Computed values

With GFN1-xTB (tight binding), we obtain for AlB$_{3}$N$_{3}$P in #8 (remark: without LO-TO splitting) a maximum zone-center phonon frequency (no LO-TO splitting) of 1326 cm-1.

Calculations on B2 CoAl in Pm-3m with MACE-MPA-0 (machine-learned potential) yield an average volume per atom of 12 Å³ per atom.

Calculations on Ga<sub>4</sub>InAlP<sub>4</sub>As<sub>2</sub> in Cm ((100) plane strained biaxially by +1%) with PBE+D4 yield an electron band mass of 0.09 m_0.

Calculations on GaAlNP in #187 with PBE yield an a-axis length of 3.727 Å, a unit cell dimension c of 5.238 Å, a ρ$_{calc}$ of 3.733 g/cm³ and an average nearest-neighbor distance of 2.152 Å.

Calculations on Ti$_{8}$Si$_{5}$Ge$_{3}$ in #12 (-3% (100) biaxial strain) with WC (remark: doubtful: the average over energy may be far from the value at the Fermi level itself, and can even change the other way) yield an electronic DOS in a window of about ±0.4 eV centered on the Fermi energy of 0.552 states/eV per atom.

Calculations on layered perovskite Sr2MoO4 in I4/mmm with r2SCAN yield an electronic DOS in a window of about ±0.2 eV centered on the Fermi energy of 0.341 states/eV per atom.

With vdW-DF-cx, we obtain for NiSnSe in #198 (keeping the PtSnSe lattice) a calculated E$_{gap}$ of 0.0 eV.

Experimentally, unstrained TiO2 (anatase, I41/amd) has a hole mass of 0.8 m_e (298 K). Calculations on brookite TiO2 in Pbca (-1% uniaxial strain along [001]) with GFN1-xTB (tight binding) yield a directionally averaged hole effective mass (harmonic mean) of 4.515 m_0, a strain energy of 0.619 meV atom⁻¹ and a σ$_{uniaxial}$ (tensile > 0) of -1.985 GPa.